Calculated properties

| crystal | symmetry | system | theory | remark | result |
|---|---|---|---|---|---|
| Ba2FeNbO6 | Amm2 | treated as non-magnetic | DFT (PBE) | doubtful | DOS near EF (about ±0.4 eV) 0.557 states/eV per atom |
| violarite (FeNi2S4) | Fd-3m | -1.5% equibiaxial strain in (110) | DFT (PBEsol) | - | DOS near EF (about ±0.4 eV) 0.530 states/eV per atom; strain-induced change in total energy 4.375 meV/atom; mean in-plane stress σ∥ (positive = tensile) -3.144 GPa |